Simulation summary

Task: estimate the B3LYP-D4/C-PCM result for the intermediate in the aqueous cleavage of the Si-O bond of Si(SiH3)3-OH (a cluster model of silicon) by HF2⁻ (3 further explicit waters, etchant at 1 mol/L, associative path; at this point: adduct).
Answer: Si-O distance (bond to the leaving group) 1.882 Å, Si-F distance (new bond) 1.845 Å and angle between the new bond and the bond to the leaving group 178 degrees

Task: estimate the ωB97M-V//ωB97X-D3(BJ) result for the gas-phase dissociation Zr(CF3)(OMe)3⁺ (rearranged) → Zr(CF3)(OMe)2 + OCH3⁺ (rearranged) (remark: not checked against measurements).
Answer: dissociation energy at 0 K 3.43 eV

Task: estimate the HSE06 on r2SCAN geometries result for a Ga atom (bonded to 4 O; 3.13 Å from the defect) at an O vacancy holding one H (charge -1; as H on metal; the missing O was bonded to 2 In and 1 Zn; nearest metals Zn at 1.4 Å, Ga at 1.5 Å, In at 2.4 Å, Zn at 2.9 Å and Zn at 3.5 Å) in a-InGaZnO4 cooled at a rate of 3 × 10¹² K/s (remark: such values missed their lab check; a learned potential made the glass; metals trap two of the electrons, and in HSE06 such forms are almost never as stable as charge +1).
Answer: quadrupole coupling C_Q of ⁷¹Ga -13.3 MHz

Q: What does r2SCAN+rVV10//rev-vdW-DF2 give for bond scission in adsorbed Si2H6 to give 2 SiH3* on Cu(111) (remark: the same calculation in rev-vdW-DF2 missed its lab check; it probably has a faster way to split)?
A: The energy of the transition state relative to the gas-phase reactant is -1.43 eV.

Task: estimate the harmonic transition-state theory on optB88-vdW//rev-vdW-DF2 result for CH2C(O)CC(CH)O(a) → CH2C(O)CC(C)O(a) + H(a) on the Mo(110) facet (remark: the same calculation in rev-vdW-DF2 missed its lab check on barriers).
Answer: log10 of the forward rate constant in s⁻¹ (200 °C) 4.8, log10 of the forward rate constant in s⁻¹ (300 °C) 6.2, log10 of the forward rate constant in s⁻¹ (400 °C) 7.2 and log10 of the backward rate constant in s⁻¹ (300 °C, per site at unit coverages) 2.5

Q: What does PBEsol give for the Σ9 (221)[1-10] symmetric tilt grain boundary in bcc Nb (remark: not checked against measurements)?
A: The work of separation is 3.84 J/m².

Q: What does r2SCAN+rVV10 give for Ce-substituted Pbca Hf0.5Zr0.5O2 (antipolar orthorhombic), Ce/(all cations) = 12.5% (fully relaxed, single Hf14Zr14Ce4O64 SQS)?
A: The shortest edge of the pseudocubic cell is 5.072 Å, the middle edge of the pseudocubic cell is 5.120 Å and the longest edge of the pseudocubic cell is 5.276 Å.

Task: estimate the RPBE + dilute-defect thermodynamics result for an Al-on-Mo antisite defect in monoclinic Al8Mo3 [C2/m] (Mo(4i), β = 101°) (remark: not checked against measurements).
Answer: effective formation energy at low temperature (stoichiometric crystal) 1.72 eV